Computed values

* trigonal ScRbSe₂ [P-3m1, #164]: PET-OMAD-S (machine-learned potential) V/N 26.9 Å3/atom
* MgAl2Se3S [Cm]: r2SCAN V/N 24.4 Å3/atom